[DFT (PBE)] WMoTe4, sheet, +1.2% biaxial strain in its plane: electron affinity (EA) = 3.9 eV
[DFT (PBEsol)] W2MoS6, sheet, +2.4% in-plane uniaxial strain perpendicular to the shortest lattice vector: electron affinity (EA) = 4.1 eV